Calculated properties

1. Zn3Pb2S2Te3 (R3m): r2SCAN reciprocal of the direction-averaged inverse hole effective mass 0.343 m_0
2. AlAuCs2H6 (Cm): r2SCAN reciprocal of the direction-averaged inverse hole effective mass 1.445 m_0, shear modulus (VRH average) 4.29 GPa, E_VRH 11.23 GPa, Voigt-Reuss-Hill Poisson ratio ν_VRH 0.308, vL (polycrystal) 1.985 km/s
3. CsCN (Pmmn): TM (remark: doubtful) reciprocal of the direction-averaged inverse hole effective mass 2.243 m_0
4. In2TeS5 (P1): MVS (remark: doubtful) reciprocal of the direction-averaged inverse hole effective mass 3.022 m_0
5. Ba4Li3AgAs4 (Imm2): r2SCAN reciprocal of the direction-averaged inverse hole effective mass 0.292 m_0
6. PtHfLi4O6 (C2): r2SCAN (remark: doubtful) reciprocal of the direction-averaged inverse hole effective mass 2.557 m_0
7. ZrBaN2 (I-42d): TASK reciprocal of the direction-averaged inverse hole effective mass 0.983 m_0
8. SrPdF6 (R-3m): mBEEF (remark: doubtful) reciprocal of the direction-averaged inverse hole effective mass 4.328 m_0
9. VZn4PN6 (Cm): mBJ reciprocal of the direction-averaged inverse hole effective mass 1.160 m_0
10. PtSn2Hf2S10 (P-3m1): r²SCAN+rVV10 reciprocal of the direction-averaged inverse hole effective mass 1.761 m_0
11. KCs3S2 (P-4m2): r²SCAN-L reciprocal of the direction-averaged inverse hole effective mass 2.344 m_0
12. AgBi2PO6 (P2/m): PBEsol+D3(BJ) (remark: doubtful: the gap is so narrow that the bands may be inverted) reciprocal of the direction-averaged inverse hole effective mass 1.469 m_0